Calculated properties

Q: What does DD-PBE0 on HSE06 geometries give for a gallium–nitrogen divacancy (VGa–VN) in GaN (charge +1, spin 1/2, about C1 symmetry, nucleus: Ga with 4 N at 1.92 to 1.95 Å, 1.92 Å from the atom with the most spin)?
A: The ⁶⁹Ga nuclear quadrupole coupling eQV_zz/h is -12.1 MHz and the Voronoi spin population of the atom is -0.003 electrons.

Q: What does r2SCAN+rVV10 give for Y-doped wurtzite AlN with Y on 33.3% of cation sites ((0001) film, -1% epitaxial strain, one Al$_{32}$Y$_{16}$N$_{48}$ SQS supercell)?
A: The mass density ρ is 4.123 g/cm³, the effective polar phonon frequency normal to the c axis is 547 1/cm and the effective polar optical phonon frequency parallel to the c axis is 457 1/cm.

Q: What does rev-vdW-DF2 give for Al(CH3CH(CH2)CH3)(hfac) adsorbed on Al-terminated θ-CuAl2(001) (hfac: hexafluoroacetylacetonate)?
A: The work-function difference between the surface with and without the adsorbate, one adsorbate per 1.83 nm² is 0.18 eV and the highest unscaled harmonic adsorbate frequency ω$_{max}$ is 3091 1/cm.

Task: estimate the r²SCAN result for a Ga atom (bonded to 4 O; 2.59 Å from the defect) at interstitial H (charge -1; as H on metal; nearest metals Zn at 1.6 Å, Ga at 2.6 Å, Zn at 2.6 Å, Zn at 3.0 Å and Ga at 3.1 Å) in amorphous gallium zinc oxide with an atomic Ga:Zn ratio of 1:1 (remark: not checked against measurements; a learned potential made the glass; usually not the lowest form at this charge; without the cell's charged background, about 0.2 eV higher per unit of positive charge; with the core hole its sign may differ).
Answer: Ga 1s binding energy shift without final-state effects, relative to the Ga average in the defect-free film 0.14 eV and initial-state gallium 1s core-electron binding energy minus that of the same atom without the defect 0.01 eV

Q: What does B3LYP-D4/C-PCM with no outer waters give for aqueous-phase [Se(OH)$_3$]+ (three-coordinate pyramidal, singlet)?
A: The shortest Se–OH bond length is 1.736 Å and the longest Se–OH bond length is 1.754 Å.

Q: What does LAK on r2SCAN geometries give for an In atom (bonded to 5 O; 3.61 Å from the defect) at an O vacancy holding one H (charge +1; as H on metal; the missing O was bonded to 1 In and 3 Zn; nearest metals Zn at 1.8 Å, In at 2.1 Å, Zn at 2.4 Å, Zn at 2.4 Å and In at 3.6 Å) in amorphous In-Ga-Zn oxide (In:Ga:Zn = 5:1:6) (remark: such values missed their lab check, which had only other elements; a learned potential made the glass)?
A: The nuclear quadrupole interaction constant C_Q(¹¹⁵In) is -86 MHz.

Q: What does B3LYP-D4/C-PCM give for the fourth transition state in the aqueous cleavage of the Si-N bond of Si(NH2)2(OH)-NHSiH3 (a cluster model of silicon nitride) by HF with HCl (3 further explicit waters, etchant at 1 mol/L, its parts already together, associative path; at this point: 2 H transfers)?
A: The Si-N bond distance (bond to the leaving group) is 1.845 Å and the absolute value of the imaginary frequency is 623 1/cm.

Q: What does r2SCAN+rVV10 give for the ligand transfer F* + HBr → Br* + HF, which hands Br to a top Zr atom (originally bonded to 5 F and 3 O) on fluorine-terminated m-ZrO$_2$($\bar{1}$11) with a F surface density of 18.0 nm⁻² (simulation cell with a 1.33 nm² cross-section parallel to the surface) (remark: the ligand ends on another atom; the starting site has a lower form; the surface is metastable, as it has a lower form)?
A: The Br-Zr distance in the product between the atoms that were meant to bond is 4.25 Å.

Task: estimate the HSE06 on r2SCAN geometries result for a Zn atom (bonded to 4 O at 1.90 to 2.06 Å) in amorphous InGaZnO$_4$ with a low mass density of 4.75 g cm⁻³ (defect-free, melt-quenched sample 4) (remark: such values missed their lab check; a learned potential made the glass).
Answer: ⁶⁷Zn NMR quadrupolar coupling parameter C_Q 35.9 MHz

Task: estimate the rev-vdW-DF2 result for Ir(cyclo[C(CH2)CHCHCHCH]) adsorbed on Ir(111).
Answer: q$_{Bader}$(ads) 0.15 e, work-function difference between the surface with and without the adsorbate, one adsorbate per 1.03 nm² -1.39 eV and highest unscaled harmonic adsorbate frequency ω$_{max}$ 3159 1/cm

Task: estimate the GGA-PBEsol result for polar o-HfO$_2$ with 6.25% of the cations replaced by Ti (Hf$_{30}$Ti$_2$O$_{64}$ SQS (one configuration), (001) film strained biaxially by -1%, collective polarization reversal with role reversal of polar and spacer layers) (remark: the same calculation in r2SCAN+rVV10 missed its lab check; real films switch at far lower fields).
Answer: E$_c$,int from the path's maximum slope, forward direction 17.9 MV/cm and homogeneous-switching coercive field from the path's steepest slope, backward 18.7 MV/cm

Task: estimate the transition-state theory on ωB97M-V//r2SCAN+rVV10 with a CCSD(T) cluster correction result for the reaction H* + H* → H2(g) (recombinative desorption; both atoms leave one Ge atom) with both atoms from the first of two neighbouring top atoms that aren't dimerised (GeH-H and GeH-H) on H-covered Si(001)-2×1, with its top three layers of Ge (cell cross-section 2.36 nm² parallel to the surface) (remark: r2SCAN+rVV10 missed its lab check on barriers).
Answer: log10(k/s⁻¹) at 400 °C 0.6, log10(k/s⁻¹) at 600 °C 3.6, log10(k/s⁻¹) at 800 °C 5.5 and log10(k/s⁻¹) at 1000 °C 6.8

Q: What does r2SCAN on r2SCAN+rVV10 geometries give for intact adsorbed acetylacetone (enol) on clean (110) surface of tungsten (coverage = 0.88/nm2)?
A: The work function of the adsorbate-covered surface is 3.86 eV.

Q: What does r²SCAN give for an O atom (bonded to 3 Ga; 2.61 Å from the defect) at interstitial H (charge -1; as H on metal; nearest metals Ga at 1.5 Å, Ga at 2.5 Å, In at 2.5 Å, Ga at 3.0 Å and Ga at 3.2 Å) in amorphous In-Ga oxide (In:Ga = 1:5) (remark: such values missed their lab check; a learned potential made the glass; usually not the lowest form at this charge; includes a lasting rearrangement of the glass)?
A: The ¹⁷O quadrupolar coupling constant C_Q is 6.67 MHz and the asymmetry parameter η of the electric field gradient tensor is 0.19.

Q: What does HSE give for As incorporated on the F sublattice (AsF) in rhombohedral AlF$_3$?
A: The ZPL energy for hole capture by the 0 charge state is 5.38 eV, the lattice reorganization energy λ (h⁺ capture, initial q = 0) is 1.53 eV, the avg. phonon energy (h⁺ capture at q = 0) is 64 meV, the lower limit of the Huang-Rhys parameter for hole capture at q = 0 is 23.9, the classical hole capture barrier from the configuration coordinate diagram (initial charge 0) is 2.42 eV and the PL peak position for radiative hole capture by the 0 charge state is 3.85 eV.

Task: estimate the RPBE ΔSCF on r2SCAN+rVV10 geometries result for a surface Mo atom (bonded to 10 Mo, and to Cl of the adsorbate; level with the adsorbate-free surface's top heavy atom; one of 7 alike) beside reacted SiCl4 (split into ClSi (on Mo) and 3 × Cl (on Mo)) on clean (110) surface of molybdenum (coverage = 0.89/nm2) (remark: its lab check passed, but had no case like this; other products may be lower).
Answer: E$_B$(Mo 3d5/2) (E$_F$ = 0, calibrated to one experimental line) 227.69 eV and ΔBE(Mo 3d5/2) vs. the substrate peak -0.20 eV

Q: What does ωB97M-V//ωB97X-D3(BJ) give for gaseous PtI2 (name: platinum diiodide)?
A: The ground-state spin multiplicity (2S + 1) is 3.

Q: What does rev-vdW-DF2 give for CH on Co/Si-terminated CoSi(100) in the presence of preadsorbed silicon (12.8 × 10¹⁴ atoms/cm²) (1.17 nm² of surface per periodic cell) (remark: this method missed its lab check on clean surfaces)?
A: The E$_{form}$ using CH$_4$ gas and H$_2$ gas as references is 1.60 eV and the change in adsorbate binding energy from the clean surface (positive = weakened, negative = strengthened) is 0.34 eV.

Task: estimate the optB88-vdW//r2SCAN+rVV10 result for isopropoxodimethylaluminium adsorbed on a full inhibitor layer of aniline (bound by aniline → C6H6N* + ½ H2; 1.9 per nm²) on bare ruthenium(0001) (cell footprint 1.57 nm²) (remark: not checked against measurements).
Answer: non-dissociative adsorption energy (negative if bound) -1.85 eV

Task: estimate the r²SCAN result for the Σ11 (113)[1-10] symmetric tilt grain boundary in fcc Cu.
Answer: r$_{max}$ of interstitial sites (site centre to nearest nucleus) 1.92 Å

Q: What does DD-RSH-CAM give for Hf incorporated on the Li sublattice (HfLi) in LiNbO3-type LiTaO$_3$ (remark: this charge state isn't settled)?
A: The d$_{NN}$(Hf–O) at q = +3 is 2.03 Å, the displacement of Hf from the lattice site in charge state +3 is 0.02 Å, the d$_{NN}$(Hf–O) at q = +2 is 2.05 Å and the displacement of Hf from the lattice site in charge state +2 is 0.17 Å.

Q: What does ωB97M-V//r2SCAN+rVV10 give for the reaction In(dmae)2* + Hdmae(g) → In(dmae)3* + H* (on O) (dmae = 2-dimethylaminoethoxide) at a top In atom (originally bonded to 5 O) on bare bixbyite In2O3(111) (1.78 nm² cell) (remark: not checked against measurements; a state may be metastable; crowded by its periodic images; the last uptake includes an O atom's return to its site)?
A: The ligand-uptake reaction energy is -0.89 eV.

Task: estimate the rev-vdW-DF2 result for F adatom on Al-terminated Al$_3$Ti(110) (remark: this method missed its lab check).
Answer: chemisorption or physisorption energy (negative if bound) -5.39 eV and E$_{form}$ using HF gas and H$_2$ gas as references -1.50 eV

Q: What does B3LYP-D4/C-PCM give for Ge–Ge bond rupture on HF$_2$⁻ attack in aqueous medium (germanium represented by the cluster GeH(GeH$_3$)$_2$–GeH$_3$) (with 3 extra water molecules treated explicitly, 1 mol L⁻¹ etchant, direct pathway involving no adduct) (remark: this method missed its lab check; ωB97M-V's barriers for Ge and SiGe are far above those from measured etch rates)?
A: The Gibbs free energy increase at 25 °C between the two points that define the ωB97M-V barrier is 177.8 kJ/mol.